DFT results

Compound; Case; Functional; Remark; Minimum segregation energy over all sites, relative to a substitutional site in bulk Ir (negative if bound) [eV]
W at the Σ3 (112)[1-10] symmetric tilt grain boundary in fcc Ir; one solute atom per 0.72 nm²; DFT (PBEsol); the same calculation in r2SCAN missed its lab check; 0.08